compound & case & theory & remark & result \\
\hline
cleavage of the Ta–O bond by H3PO4 in water for the TaO(OH)2-OTaO(OH)2 cluster model of Ta2O5 & 1 additional explicit water molecule(s), 1 M etchant, pathway starting with coordination of the new group to the metal & r²SCAN-D4/SMD//B3LYP-D4 & this method missed its lab check; the metal has fewer neighbors than in many solids, so may react far more easily than its film; the metal may hold too few waters; ωB97M-V's barriers on metals are below measured ones; forms with a further bridge, which can be much lower, were left out & free energy of activation ΔG_act (25 °C, max. rise from reactants or any prior minimum) 59.9 kJ/mol; log10(k_Eyring/s⁻¹) per bond at 25 °C with 1 mol/L etchant 2.3 \\
oxidation of the Si–H bond in the silicon cluster model Si(SiH3)3–H by HO2⁻ in aqueous solution & pathway other than the lowest located, oxidation via two or more elementary steps, 6 additional waters treated explicitly, 1 molar etchant & ωB97M-V/SMD//B3LYP-D4 & this method missed its lab check; probably too high, as this functional overestimates saddles with a long O-O bond & free energy of activation ΔG_act (25 °C, max. rise from reactants or any prior minimum) 102.6 kJ/mol \\
cleavage of the Si-N bond in Si(NH2)2(OH)-NHSiH3 (a Si3N4 model cluster) by aqueous F⁻ & 1 M etchant, 2 more waters treated explicitly, associative channel, distinct from the lowest-lying path found & LC-ωPBE-D3(BJ)/SMD//B3LYP-D4 & this method missed its lab check; ωB97M-V's Si-N barriers are far below those from measured etch rates & free energy of activation ΔG_act (25 °C, max. rise from reactants or any prior minimum) 68.5 kJ/mol \\
H2O2-mediated Ga-N cleavage of cluster Ga(NH2)2(NH3)-NHGa(NH2)2(NH3) (modelling GaN) in aqueous solution, O-O bond kept & with 3 more explicit water molecules and 1 mol dm⁻³ etchant, entering group attaches to the metal first, not the most favourable route found & ωB97M-V/SMD//B3LYP-D4 & this method missed its lab check; the metal has fewer neighbors than in many solids, so may react far more easily than its film; the metal may hold too few waters; ωB97M-V's barriers on metals are below measured ones; forms with a further bridge, which can be much lower, were left out & free energy of activation ΔG_act (25 °C, max. rise from reactants or any prior minimum) 49.8 kJ/mol \\